First-principles data

Task: estimate the TASK result for epsilon-molybdenum trioxide.
Answer: computed widest DOS gap near the Fermi level EF 2.663 eV and computed energy gap between occupied and unoccupied states 2.663 eV
In experiments on MoO3 (Pnma), the band gap is 2.9 eV (crystalline).

Q: What does HSE06+D3(BJ) give for a neutral Zr-site vacancy in Zr2Br3Cl3 [P-62m] (24-atom cell)?
A: The computed widest DOS gap near the Fermi level EF is 1.684 eV and the computed energy gap between occupied and unoccupied states is 1.684 eV.

Q: What does HSE06 give for In-site Zn in thortveitite-type indium disilicate (1 in 6)?
A: The computed widest DOS gap near the Fermi level EF is 3.526 eV, the computed energy gap between occupied and unoccupied states is 1.153 eV, the total spin magnetic moment of the cell is 1 μ_B and the largest on-site spin moment is 0.296 μ_B.

Q: What does HSE06 give for Cu-site Cd in copper(III) fluoride [P6322] (1 in 6)?
A: The computed widest DOS gap near the Fermi level EF is 1.937 eV, the computed energy gap between occupied and unoccupied states is 0.000 eV, the total spin magnetic moment of the cell is 1 μ_B and the largest on-site spin moment is 1.284 μ_B.

Q: What does B1WC give for GaAl7P8 [P3m1]?
A: The computed widest DOS gap near the Fermi level EF is 2.573 eV and the computed energy gap between occupied and unoccupied states is 2.573 eV.

Q: What does HSE06 give for Si-site Sb (site 1 of 3) in Co2MoSi3 [R3m] (1 in 12)?
A: The computed widest DOS gap near the Fermi level EF is 0.512 eV and the computed energy gap between occupied and unoccupied states is 0.000 eV.

Task: estimate the HSE06 result for Ag substituting for Mg in MgO [Fm-3m] (1 in 16).
Answer: computed widest DOS gap near the Fermi level EF 3.643 eV, computed energy gap between occupied and unoccupied states 0.539 eV, total spin magnetic moment of the cell 1 μ_B and largest on-site spin moment 0.460 μ_B
When undoped MgO (NaCl type, Fm-3m) is measured, the band gap is 8.0 eV.

Q: What does DD-RSH-CAM give for Zn-site Be (site 1 of 2) in 4H-zinc sulfide [P63mc] (1 in 16)?
A: The computed widest DOS gap near the Fermi level EF is 4.159 eV and the computed energy gap between occupied and unoccupied states is 4.159 eV.
As measured, undoped ZnS (4H, P63mc) has a band gap of 3.85 eV.

Q: What does HSE06 give for a neutral Ba vacancy (14-fold site) in Ba2ZrTiN4 [P4mm] (32-atom cell) (remark: doubtful: the moment doesn't fit the electron count, so bands are partly filled on this k-mesh)?
A: The computed widest DOS gap near the Fermi level EF is 1.634 eV, the computed energy gap between occupied and unoccupied states is 0.000 eV, the total spin magnetic moment of the cell is 0.998 μ_B and the largest on-site spin moment is 0.108 μ_B.

Q: What does HSE06 give for thallium(I) orthoborate [P63/m]?
A: The computed widest DOS gap near the Fermi level EF is 2.112 eV and the computed energy gap between occupied and unoccupied states is 2.112 eV.

Q: What does HISS give for In4TeS3 [Pm] (remark: doubtful: the k-points may have missed a band edge, or a crossing of bands)?
A: The computed widest DOS gap near the Fermi level EF is 2.120 eV and the computed energy gap between occupied and unoccupied states is 2.120 eV.

Q: What does optPBE-vdW give for Ca substituting for Sr in BaSr2Sc2O6 [I4/mmm] (1 in 6)?
A: The computed widest DOS gap near the Fermi level EF is 2.078 eV and the computed energy gap between occupied and unoccupied states is 2.078 eV.

Task: estimate the GW (G0W0 from r²SCAN) result for Zn-site Ga in silver tetraiodozincate [Pmn21] (1 in 4).
Answer: computed widest DOS gap near the Fermi level EF 1.349 eV and computed energy gap between occupied and unoccupied states 1.287 eV

Q: What does TASK give for Hf-site Bi in CaLa2HfO6 [R3] (1 in 4)?
A: The computed widest DOS gap near the Fermi level EF is 3.554 eV and the computed energy gap between occupied and unoccupied states is 0.481 eV.

Task: estimate the PBEsol result for a neutral Se vacancy in Cd3ZnS2Se2 [Amm2] (32-atom cell).
Answer: computed widest DOS gap near the Fermi level EF 0.218 eV and computed energy gap between occupied and unoccupied states 0.000 eV

Q: What does HSE06 give for TiGeO4 [Cm]?
A: The computed widest DOS gap near the Fermi level EF is 4.260 eV and the computed energy gap between occupied and unoccupied states is 4.260 eV.

Task: estimate the HSEsol result for ScCuZrSe4 [Imma].
Answer: computed widest DOS gap near the Fermi level EF 0.376 eV and computed energy gap between occupied and unoccupied states 0.376 eV

Task: estimate the BLYP result for Sr2MgS3 [P-3m1].
Answer: computed widest DOS gap near the Fermi level EF 2.631 eV and computed energy gap between occupied and unoccupied states 2.631 eV

Task: estimate the MGGAC result for a neutral Al-on-Ga antisite (site 2 of 3) in InGa3Al2Sb6 [C2] (36-atom cell).
Answer: computed widest DOS gap near the Fermi level EF 1.523 eV and computed energy gap between occupied and unoccupied states 1.523 eV

Q: What does HSE06 give for O substituting for F (site 1 of 2) in In2TiF6 [C2/m] (1 in 18)?
A: The computed widest DOS gap near the Fermi level EF is 0.977 eV, the computed energy gap between occupied and unoccupied states is 0.913 eV, the total spin magnetic moment of the cell is 1 μ_B and the largest on-site spin moment is 0.138 μ_B.

Task: estimate the HSE06 result for Cs-site Rb in CsGdS2 [R-3m] (1 in 7).
Answer: computed widest DOS gap near the Fermi level EF 2.776 eV, computed energy gap between occupied and unoccupied states 2.776 eV, total spin magnetic moment of the cell 49 μ_B and largest on-site spin moment 7.015 μ_B

Task: estimate the LDA result for Zn-site Cu in Be2ZnTe3 [Cc] (1 in 6).
Answer: computed widest DOS gap near the Fermi level EF 2.075 eV and computed energy gap between occupied and unoccupied states 0.000 eV

Task: estimate the DSH result for a neutral O-site vacancy (site 2 of 4) in UPb2TeO8 [P21/c] (24-atom cell).
Answer: computed widest DOS gap near the Fermi level EF 3.756 eV and computed energy gap between occupied and unoccupied states 3.756 eV

Task: estimate the r2SCAN result for O-site N (site 8 of 8) in Al2TaNbO8 [Cm] (6.25% N) (remark: doubtful).
Answer: computed widest DOS gap near the Fermi level EF 1.921 eV